{"compound": "wurtzite AlN", "system": "Li_{Al}-Hᵢ pair, charge 0, spin 1/2, about Cs symmetry, nucleus: Al with 4 N at 1.88 to 1.90 Å, 4.63 Å from the atom with the most spin, mean of 2 alike", "method": "PBEsol on HSE06 geometries", "²⁷Al CQ [MHz]": -1.85, "net spin within the atom's Voronoi cell [electrons]": 0.004}